When the reaction As-Se + H2O → As-OH + H-Se of one molecule with one As-Se bond in As2Se3 in the amorphous state (at one 2.43 Å bond picked as typical, with the attacked As bonded to 3 Se, and the leaving Se to 2 As at an angle of 98° to the bond, at the transition state) is calculated with r2SCAN+rVV10 (remark: a learned potential made the glass), the net charge on the attacked As by Bader partitioning is 0.92 e, the AIM charge on the departing selenium atom is -0.51 e, the net Bader charge on the reacting molecule's O is -1.22 e and the Bader charge of the transferred hydrogen is 0.39 e.